Simulation summary

Q: What does r2SCAN+rVV10 give for initially bare Rh(100), after adsorbing 0.9 I per nm² (1.15 nm² cell) (remark: from a provisional projection; its electronic state is in doubt)?
A: The avg. ICOHP (Rh–Rh back bonds, intact), before modification, surface Rh binding 1 added I is -1.33 eV and the final-state average ICOHP of the unbroken back bonds to Rh of surface Rh atoms having 1 added I neighbours is -1.24 eV.

Q: What does PBE0-D3(BJ)/SMD//B3LYP-D4 give for F⁻-mediated splitting of SiF3-OSiH3 (SiO2 model cluster) at its Si–O bond under aqueous conditions (associative pathway, 4 additional explicit waters, etchant concentration 1 mol/L) (remark: this method missed its lab check)?
A: The relative Gibbs energy of the post-reaction complex (25 °C, separated reactants as zero) is -22.5 kJ/mol.

Task: estimate the r²SCAN result for an O atom (bonded to 1 Ga and 3 Zn; 3.96 Å from the defect) at interstitial H (charge -1; as H on metal; nearest metals Zn at 1.6 Å, Zn at 1.8 Å, Zn at 2.6 Å, Ga at 2.9 Å and Ga at 3.4 Å) in amorphous 1:3:6 indium-gallium-zinc oxide (remark: such values missed their lab check; a learned potential made the glass; usually not the lowest form at this charge; includes a lasting rearrangement of the glass).
Answer: ¹⁷O quadrupole coupling C_Q (eQV_zz/h) -2.84 MHz and asymmetry parameter of the nuclear quadrupole interaction 0.87

Q: What does harmonic transition-state theory on RPBE//rev-vdW-DF2 give for the reaction Ti(CH3)2Cp2* + H* → Ti(CH3)Cp2* + CH4* on Si/Ti-terminated Ti5Si3(0001) (remark: the program warned about an electronic state; an adsorbate's ring lies on the surface, and has nearly left its metal)?
A: The log10 of the reverse reaction rate per site in s⁻¹ at unit coverages and 300 °C is -6.7.

Task: estimate the GGA-PBEsol result for the band of the O-H stretch of hydrogen-bonded OH bonded to two Hf (3 modes per cell) at the reacting site before the step O-H* + TiCl4 → O-TiCl3* + HCl on hydroxylated monoclinic HfO2(-111), with 2.3 terminal OH and 2.3 bridging OH per nm² (1.3 nm² cell) (remark: not checked against measurements).
Answer: per-cell infrared absorption intensity for light polarized normal to the surface 140 km/mol

Q: What does DD-r2SCAN give for the O-O pair (O_i–O_i) in beta-N4Si3 (N↑ − N↓ equivalent to 0 μB at q = 0 and 1 μB at q = -1, higher-lying local minimum at q = -1)?
A: The mass-weighted lattice relaxation ΔQ between the 0 and -1 charge states is 2.52 amu^½ Å and the maximum atomic displacement between charge states 0 and -1 is 0.39 Å.

Q: What does DD-PBE0 on HSE06 geometries give for Al on Ga's site next to Ti on Ga's site in beta-Ga2O3 [C2/m] (charge 0, spin 1/2, on the Ga site with 6 O at a mean 2.00 Å and the Ga site with 6 O at a mean 2.00 Å, about C1 symmetry, nucleus: Ga with 4 O at 1.82 to 1.86 Å, 3.33 Å from the atom with the most spin) (remark: rough, as it's sensitive to the k-mesh; the isotropic part lacks core polarization)?
A: The ⁶⁹Ga isotropic hyperfine coupling is 39.9 MHz and the axial hyperfine coupling constant b of ⁶⁹Ga (with A∥ = a + 2b) is 1.31 MHz.

Q: What does optB88-vdW//rev-vdW-DF2 give for the reaction Ni(CH2CHCH2)(Cp)* → Ni(Cp)* + CH2CHCH2* on Al-terminated Ni2Al3(10-11) (remark: this method puts whole depositions too far uphill)?
A: The reaction energy with each species adsorbed separately is -3.54 eV.

Q: What does r2SCAN+rVV10 give for a single Ni atom adsorbed at a close-packed step of Ir(100) (remark: functionals disagree on its spin)?
A: The minimum Ir distance at the step's foot is 2.46 Å, the Bader partial charge at the base of the step is 0.36 e and the absolute value of the Hirshfeld magnetic moment at the step's foot is 1.02 μ_B.

Task: estimate the r2SCAN+rVV10 result for the etch step (*Ge)(*Si)GeF2 + H(g) → (*Ge)GeHF2 + *Si• (H• breaking the Ge-Si back bond, from the Ge side; once the site has reacted with 1 F2) on Si0.5Ge0.5(100)(2×1) with two F per dimer (one on each atom) (at a site with one Ge that starts bonded to F at 1.72, F at 1.78, Si at 2.40 and Ge at 2.43 Å, whose 2.40 Å bond breaks, 1.22 nm² cell) (remark: its k-points omit Γ, so the gap may be too wide; one random arrangement of the alloy).
Answer: E_HOMO − E_vac of the slab before reaction -7.05 eV and LUMO level of the slab before the etch step (E_vac = 0) -5.56 eV

Q: What does r2SCAN+rVV10 give for the etch step (*Ge)2GeCl2 + Cl(g) → (*Ge)GeCl3 + *Ge• (Cl• breaking the Ge-Ge back bond; once the site has reacted with 1 HCl) on Ge(111), with one H on each top Ge atom (1.25 nm² cell) (remark: its electronic state is in doubt)?
A: The length of the newly formed Ge-Cl bond in the product is 2.20 Å.

Q: What does PBEsol on rescaled r2SCAN geometries give for the V_C–Cl complex in CTi [Fm-3m, no. 225] (remark: not checked against measurements; the lowest interstitial has a host atom off its site, which may take a high barrier to reach)?
A: The log₁₀(N_vac/N_host) for a trapped Cl fraction of 0.5 at T = 100 °C is -48.4, the log₁₀(N_vac/N_host) for a trapped Cl fraction of 0.5 at T = 400 °C is -26.3 and the log₁₀(N_vac/N_host) for a trapped Cl fraction of 0.5 at T = 800 °C is -16.1.

Task: estimate the r2SCAN+rVV10 on rev-vdW-DF2 geometries result for an ordered monolayer of the alcohol C4H10O (R-OH → RO* + ½ H2, R = butyl) on pristine Mo(110) (coverage 4.77 molecules nm⁻², 1 per surface cell) (remark: not checked against measurements).
Answer: energy of reaction per attached molecule starting from the unfunctionalised substrate and the gas (negative if downhill) -1.97 eV and surface work function prior to functionalisation 4.76 eV

Task: estimate the ωB97X-D3(BJ) result for gaseous GaH2(hmds) (name: (bis(trimethylsilyl)amido)dihydridogallium).
Answer: ZPE correction 6.666 eV

Task: estimate the HSE result for the Ca-vacancy pair (Ca_Y–V_O) in cubic O3Y2 (S = 1/2 center of charge 0 and roughly C1 symmetry, on the Y site coordinated by 6 O at 2.28 Å on average).
Answer: N↑ − N↓ summed over all Ca atoms 0.14 electrons, N↑ − N↓ summed over all O atoms 0.26 electrons and N↑ − N↓ summed over all Y atoms 0.60 electrons

Task: estimate the RPBE on r2SCAN geometries result for vacancy-mediated migration of Ge in MoP [P-6m2, no. 187] (replacing molybdenum, with a molybdenum-site vacancy as its partner) (remark: not checked against measurements; a structure wasn't relaxed in its final electronic state; an upper bound; activation energies built on it missed their lab check).
Answer: barrier to migration parallel to the (001) plane 3.66 eV, upper bound on the 3D migration barrier 4.59 eV and E_saddle,max (solute hops) − E_min (solute–vacancy pair) 3.68 eV

Task: estimate the r2SCAN+rVV10 result for sphalerite-type AlN with Be and Sn occupying 8.33% and 8.33% of the cation sublattice, respectively (fully relaxed Al40Be4Sn4N48 supercell, one special quasi-random structure) (remark: not checked against measurements).
Answer: cell length a 4.383 Å

Task: estimate the B3LYP-D4/C-PCM result for the third transition state in the aqueous cleavage of the Si-H bond of SiF3-H by water (helped by NH3) (3 further explicit waters, etchant at 1 mol/L, associative path; at this point: Si-H breaks and 3 H transfers).
Answer: Si–H distance to the leaving group 1.642 Å and magnitude of the imaginary vibrational frequency 781 1/cm

Task: estimate the HSE result for an N vacancy plus O close to the interface between Al2O3 and the (0001) face of GaN (4.1 Å inside GaN from interface 1, Al2O3/GaN on the (0001) Ga face) (remark: one site in one model; not checked against measurements).
Answer: binding energy with respect to atomic O (positive = exothermic binding), q = +1 → +1 7.89 eV, Eb vs. free O atom (EF = EV of GaN, positive when bound) 6.92 eV, oxygen binding energy referenced to the isolated atom (Fermi energy at the center of the GaN bandgap, positive if favorable) 7.89 eV and O binding energy Eb (free-atom reference, positive if bound, EF at the GaN CBM) 7.45 eV

Task: estimate the r²SCAN result for an added nitrogen atom in amorphous Ta4N (in one cell, at the highest saddle of the easiest endless path, with nearby atoms Ta 1.96, Ta 2.00, Ta 2.20, Ta 2.26, Ta 2.31 Å away) (remark: a learned potential made the glass).
Answer: AIM charge of N -1.69 e, N partial volume (approx.) 7.6 Å³ and maximum atomic displacement in the host (occurring for Ta) 0.32 Å

Task: estimate the r2SCAN with a full core hole result for an O atom (neighbours Ga at 1.90 Å (which has 4 O), Ga at 1.93 Å (5 O), Ga at 2.01 Å (5 O), Zn at 2.05 Å (4 O); 2.34 Å from the defect) at an O vacancy (charge 0; the missing O was bonded to 1 In, 1 Ga and 2 Zn; nearest metals Zn at 1.7 Å, In at 1.7 Å, Zn at 1.8 Å, Ga at 2.4 Å and Ga at 3.6 Å) in amorphous 1:4:1 indium-gallium-zinc oxide (spectral broadening 1 eV, measured ZnO peak used as the energy calibration standard) (remark: such values missed their lab check; a learned potential made the glass).
Answer: O K-edge absorption threshold (taken at a cross-section of 0.25 Mb) 533.02 eV, O K-edge absorption centroid position in the 528–548 eV window 539.25 eV, E_peak (O K-edge XAS, peak 1 of 3) 534.9 eV, O K-edge photoabsorption peak location (no. 2 of 3) 541.9 eV and energy of the 3rd of 3 absorption maxima at the oxygen K edge 544.7 eV

Q: What does HSE give for Hg on the Al site (Hg_Al) in α-Al2O3 [R-3c, no. 167] (μ_tot(q = -1) = 0 μB, μ_tot(q = -2) = 1 μB) (remark: such energies were too low in their lab check)?
A: The vertical absorption energy for exciting an electron from the defect at charge -2 to the conduction band is 2.15 eV and the Eem for hole capture at q = -2 (vertical, if radiative) is 5.97 eV.

Task: estimate the r²SCAN result for C-site Ti impurity at the 90-degree Shockley partial dislocation in C [Fd-3m, no. 227] (Burgers vector 1/6⟨112⟩, line along ⟨110⟩, glide plane (111), core structure: glide set, with the double-period reconstruction, one defect per 10.1 Å of line) (remark: this method missed its lab check in Si).
Answer: defect–dislocation binding energy at EF = EV + 0.01 eV, positive for attraction 4.06 eV and defect–dislocation binding energy at EF = EV + 3.88 eV, positive for attraction 6.19 eV

Task: estimate the r²SCAN result for Fe on the La site (Fe_La) in hexagonal La2O3 (μ_tot(q = +1) = 6 μB, μ_tot(q = 0) = 5 μB) (remark: the spin is unsure; the host also self-traps holes; such energies were too low in their lab check).
Answer: vertical valence-band-to-defect transition energy, initial charge +1 0.93 eV

Q: What does a collision-limit estimate on ωB97M-V//PBE0-D3(BJ) give for the gas-phase reaction YCp2Br → YCp2 + Br (remark: not checked against measurements)?
A: The log10 of an upper bound on the high-pressure rate constant in s⁻¹ at 200 °C is -35.9, the log10 of an upper bound on the high-pressure rate constant in s⁻¹ at 300 °C is -26.7 and the log10 of an upper bound on the high-pressure rate constant in s⁻¹ at 400 °C is -20.3.

Task: estimate the r2SCAN on HSE06 geometries result for Be on the Si site (Be_Si) in 4H-CSi (4H polytype, charge 0, spin 1, on the hexagonal site of Si, about Cs symmetry, nucleus: C with 1 Be at 1.85 Å and 3 Si at 1.86 to 1.88 Å, 3.14 Å from the atom with the most spin).
Answer: N↑ − N↓ in the atom's Voronoi cell 0.192 electrons

Task: estimate the r2SCAN on HSE06 geometries result for the C-La pair (C_O–La_Zr) in baddeleyite (O2Zr) (charge 0, spin 1/2, on the O site with 4 Zr at a mean 2.21 Å, about C1 symmetry, nucleus: C with 1 O at 1.39 Å, 3 Zr at 2.15 to 2.54 Å and 1 La at 2.57 Å, part of the defect and with the most spin).
Answer: N↑ − N↓ in the atom's Voronoi cell 0.580 electrons

Q: What does RPBE-D3//r2SCAN+rVV10 give for hexafluorobutadiene adsorbed on hydroxylated bixbyite In2O3(111), with 3.4 bridging OH per nm² (molecular adsorption, coverage 0.56 nm⁻²) (remark: not checked against measurements; electrons probably enter the slab's conduction band, so it's sensitive to the cell and method; a lower structure may have been missed; a bond of the surface opens)?
A: The E_ads (negative for stable adsorption) is -1.41 eV.

Q: What does r2SCAN with half a core hole give for an O atom (of a hydroxyl; neighbours In at 2.10 Å (which has 6 O), In at 2.12 Å (6 O); H at 0.982 Å; 0.98 Å from the defect) at interstitial H (charge +1; as a hydroxyl; nearest metals In at 2.5 Å, In at 2.5 Å, In at 2.6 Å, In at 2.9 Å and Ga at 3.0 Å) in non-crystalline In-Ga oxide of metal composition In:Ga = 2:1 (remark: such values missed their lab check; a learned potential made the glass)?
A: The O K-edge onset energy relative to that of the same atom in the defect-free cell is 1.37 eV and the O K-edge absorption centroid shift relative to the same atom without the defect is 1.02 eV.

Task: estimate the r²SCAN result for an In atom (bonded to 7 O; 3.95 Å from the defect) at an O vacancy with one H 2.5 Å away (charge -1; as H on metal; the missing O was bonded to 3 In; the metals nearest to the vacant site are In at 1.9 Å, In at 2.2 Å, In at 2.4 Å, In at 2.5 Å and Ga at 3.6 Å) in amorphous 5:1:6 indium-gallium-zinc oxide (remark: not checked against measurements; a learned potential made the glass; it may ionize in a larger cell; metals trap two of the electrons, and in HSE06 such forms are almost never as stable as charge +1; includes a lasting rearrangement of the glass; without the cell's charged background, about 0.2 eV higher per unit of positive charge; with the core hole its sign may differ).
Answer: In 1s XPS binding energy shift (initial-state approximation) referenced to the mean of all In sites in the defect-free film 0.24 eV and ΔEB(In 1s, initial state) with respect to the same site in the defect-free cell 0.04 eV

Task: estimate the transition-state theory on ωB97M-V//r2SCAN+rVV10 result for the reaction AsH2C(CH3)3(g) + CH3* → AsHC(CH3)3* + CH4(g) (exchange with a surface group; the molecule's H atom bonds to the surface group's C atom, and the rest of the molecule stays on the surface) at a surface Ga atom on otherwise clean GaAs(110) (a neighbouring As bears H, 1.35 nm² cell) (remark: not checked against measurements).
Answer: log10 of the rate constant in s⁻¹ from the adsorbed state at 400 °C 1.7, log10 of the rate constant in s⁻¹ from the adsorbed state at 550 °C 3.7 and log10 of the rate constant in s⁻¹ from the adsorbed state at 700 °C 5.0

Q: What does r2SCAN+rVV10 give for Ce on the In site (Ce_In) in InP?
A: The unpaired electron count at charge +1 is 0.0, the unpaired electron count at charge 0 is 1 and the local magnetic moment on the Ce atom in charge state 0, within its PAW sphere is 0.94 μ_B.